Computed values

Formula, Space group, System, Theory, Remark, Result
pristine β-Si3N4(0001), -, "surface N atom (bonded to 2 Si, and to Si of the adsorbate; 0.2 Å below the adsorbate-free surface's top heavy atom; N-Si 1.76 Å, N-adsorbate Si 1.70 Å) beside reacted Si2H6 (split into SiH2 (on N and Si), H (on Si) and SiH3 (on N and Si)), surface coverage 0.67 nm⁻²", HSE06 ΔSCF on r2SCAN+rVV10 geometries, "its lab check passed, but had no case like this; the surface is metastable, as it has a lower form; other products may be lower", "N 1s binding energy (referenced to the vacuum level of the adsorbate-free surface, calibrated to one measured line) 403.59 eV; N 1s relative binding energy (substrate line set to zero) 0.93 eV"
the reaction HCOOH* → CHOH* + O* on Rh(111) precovered with 2.5 Me-amd per nm², -, "1.57 nm² cell, Me-amd: N,N'-dimethylacetamidinate", harmonic transition-state theory on rev-vdW-DF2, "this method missed its lab check on clean surfaces' barriers; the barrier may be too high, as the path starts above the reactants' lowest state; any barrier to entering the layer is left out", "common logarithm of the reaction probability per surface collision from the gas phase at 300 °C, layer blocking not included -5.9"
rhombohedral Bi2Se3, No. 166, "point defect C_Bi, using elemental reference phases for the atomic chemical potentials", rev-vdW-DF2 with HSE06 band edges, not checked against measurements, defect formation energy with EF halfway between the VBM and CBM 4.11 eV; ground-state defect charge for EF − EV = Eg/2 1 e
reaction Pt(CH3)3Cp(g) + 73/8 O2(g) → Pt(s) + 8 CO2(g) + 19/4 H2(g) + 9/4 H2O(g), -, -, ωB97M(2) with measured sublimation enthalpies, the same calculation in ωB97M-V missed its lab check, ΔrH(298 K) -39.74 eV
MgO, Fm-3m, "interstitial Na, charge +1, no free-carrier scattering, 1e20 defects/cm³", HSE06 (partly with r2SCAN force constants) + T-matrix and Boltzmann transport, the same calculation in r2SCAN missed its lab check on dopants that give free carriers; the defect's scattering is probably a little low; may not be converged in the phonon mesh, lattice thermal conductivity κL at 300 K with the defect modeled as a massless force-constant perturbation 34.5 W/(m K)
an adlayer of atomic O on Al/Ru-terminated RuAl(110), -, 1.01 nm² cell, r2SCAN+rVV10//rev-vdW-DF2, "not checked against measurements; the surface itself rearranges; at best metastable in rev-vdW-DF2; lies above a mixture of thinner and denser layers in rev-vdW-DF2; may be far too high, as forms that rebuild the surface were set aside; the slab's lower magnetic state isn't used", "mean formation energy per adsorbate at 12.8 per nm², against O2(g) -3.15 eV"
Mo, No. 229, "Mn_Mo-C_i pair, supercell of 108 sites, pair distance 3.52 Å, 2 shared host neighbours, C with 6 neighbouring Mo", r2SCAN meta-GGA, "the functionals find different magnetic states; this functional magnetizes the host in some of these cells, perhaps spuriously", μ(Mn) 3.53 μ_B; μ(C) 0.01 μ_B
Pca2₁ Hf0.5Zr0.5O2 with Y on 6.25% and W on 3.12% of the cation sites, -, "fully relaxed, single Zr15Hf14Y2WO64 SQS", DFT-LDA, not checked against measurements, bulk modulus (Voigt–Reuss–Hill average) 223 GPa; shear modulus (Voigt–Reuss–Hill average) 110 GPa
a-InZnO (In:Zn = 1:3), -, "In atom (bonded to 5 O; to 6 O without the defect; 2.20 Å from the defect) at an O vacancy (charge 0; the missing O was bonded to 1 In and 3 Zn; nearest metals Zn at 1.8 Å, Zn at 1.9 Å, In at 2.2 Å, Zn at 2.8 Å and Zn at 3.4 Å)", HSE06 on r2SCAN geometries, "such values missed their lab check, which had only other elements; a learned potential made the glass", ¹¹⁵In quadrupolar coupling constant C_Q -302 MHz
"MoTe2 (2H polytype, P63/mmc) containing 4.1×10²⁰ N atoms per cm³ on 1.56% of its Te lattice sites", -, "neutral dopants periodically arranged in the layered bulk, cell fixed to the undoped r2SCAN+rVV10 one, spin-orbit interaction omitted", LAK on r2SCAN+rVV10 geometries, not checked against measurements; the valence band edge is ill-defined, computed center of gravity of the majority-spin in-gap impurity band relative to the valence-band maximum 0.07 eV; computed in-gap impurity band minimum above the VBM (majority spin) 0.04 eV; computed highest energy of the dopant-induced gap band in the majority spin channel with respect to the VBM 0.11 eV; degree of filling of the spin-majority impurity band in the forbidden gap 99 %; N character of the majority-spin in-gap impurity band 7 %; degree of localisation of the majority-spin in-gap impurity band on the atoms neighbouring N 14 %
rutile-type TiO2 incorporating 1 Zn on the Ti sublattice and 1 Zn in the interstices per 16 formula units, -, "lowest-energy configuration found, relaxed at zero stress, space group Cm, ideal rutile axes a ≤ b, single domain, clamped, 0 K", GGA-PBEsol, the same calculation in r2SCAN+rVV10 missed its lab check; the rutile cell can't hold a distortion that may lower it; undoped rutile TiO2 comes out much too soft, average total (electronic + ionic) dielectric constant 146; static dielectric constant along a 110; static permittivity in the b direction 138; εc(0) 189
non-crystalline HfO2 carrying 6.7 OH per nm² of surface, -, "surface O atom (bonded to Hf, and to Si of the adsorbate; 0.2 Å above the adsorbate-free surface's top heavy atom) beside reacted SiBr4 (split into Br3Si (on O) and Br (on Hf)), surface coverage 0.84 nm⁻²", r2SCAN on r2SCAN+rVV10 geometries, "one small patch, and a learned potential made the glass; other products may be lower", "initial-state Bader charge of O (no core hole) -1.49 e; final-state partial charge on O from Bader analysis, including the charge of the core hole -0.86 e"